Computed values

Within r²SCAN, tetragonal KNaUSiO6 (P42/m) is found to have a volume of 14.4 Å³/atom.

tetragonal NiPd4InAs (P4/mmm) was studied in r²SCAN, where its bulk modulus equals 162 GPa.

tetragonal Ba2CuGaS4 (I-4) was studied in HSE, where its net magnetic moment equals 0.00 μB/atom.

Within r2SCAN+rVV10, monoclinic Hg2Cd2TeSe3 (C2) is found to have a bulk modulus of 50 GPa.

trigonal Si2HCl (P3m1) was studied in r²SCAN, where its volume equals 21.6 Å³/atom.

Within G0W0 from r2SCAN, CaCoSc2SbI4 (R3m) (start: r²SCAN) is found to have a least direct gap by G0W0 from r2SCAN of 1.47 eV and an excess of the least direct gap over the band gap by G0W0 from r2SCAN of 0.21 eV.

Within r2SCAN+rVV10, LiB6C (Amm2) is found to have a net magnetic moment of 0.00 μB/atom.

Within r2SCAN+rVV10, PbSb (Cmcm) is found to have a density of 8.81 g/cm³, an energy above competing phases of 105 meV/atom, a cohesive energy of 2.88 eV/atom and a states at Fermi level of 0.60 per eV per atom.

Within BEEF-vdW, on RPBE's structures, the (100) facet of cubic Pd2B (Pa-3) is found to have an adsorption energy of H by BEEF-vdW of -0.17 eV, an adsorption energy of S by BEEF-vdW of -1.32 eV and an adsorption energy of H less that of S by BEEF-vdW of 1.15 eV.

BaSrO2 (R-3m) (put: acceptor, on: cation, density: 19, kelvin: 700, level: hse06-edges) was studied in py-sc-fermi, on r2SCAN's energies with HSE06's band edges, where its log10 of the free holes per cm³ at 700 K equals 15.3 and its Fermi level at 700 K, above the valence-band top equals 0.82 eV.

Within r2SCAN+U, monoclinic RbSrBiF6 (Cm) is found to have a calculated band gap of 5.62 eV.

Within r²SCAN, tetragonal La47NbAl16 (I4/mmm) (spin-restricted) is found to have a formation energy of -0.20 eV/atom.

A neutral Al vacancy in TaNi13Pd2Al4 (P4/m) (Al-rich) was studied in r²SCAN, where its formation energy equals 3.57 eV.

orthorhombic Be(HCO3)2 (beryllium hydrogen carbonate) (C2221) was studied in r2SCAN+rVV10, where its formation energy equals -1.60 eV/atom.

Within r²SCAN, the (11-20) facet of hexagonal Mg16TeSe12S3 (P63/mmc) is found to have a surface energy of 0.75 J/m2.

The (201) facet of tetragonal Th2Co2In (P4/mbm) was studied in RPBE, where its adsorption energy of N by RPBE equals -1.07 eV.

orthorhombic LuAlTe3 (Pnnm) was studied in HSE06+D3, where its calculated band gap equals 1.47 eV.

trigonal Mg7O6F2 (P-3m1) was studied in r²SCAN, where its density equals 3.42 g/cm³, its energy above competing phases equals 29 meV/atom and its cohesive energy equals 5.17 eV/atom.

CuSn2As3 (Cc) was studied in HSE, where its calculated band gap equals 0.00 eV.

Within r2SCAN+rVV10, triclinic Sr2Ca2Be3(SO4)F12 (P1) is found to have a bulk modulus of 76 GPa.

Within r²SCAN, orthorhombic HfF3 (hafnium trifluoride) (Pnma) is found to have a volume of 11.8 Å³/atom.

cubic Nd2Pd2O7 (Fd-3m) was studied in r²SCAN, where its volume equals 12.7 Å³/atom.

TaRh6Zn5 (Cmmm) was studied in r²SCAN, where its bulk modulus equals 206 GPa.

tetragonal Zr3Si2 (P4/mbm) was studied in r2SCAN with the RPA's correction, where its mean energy of a set of vacancies with the RPA's correction equals 2.70 eV.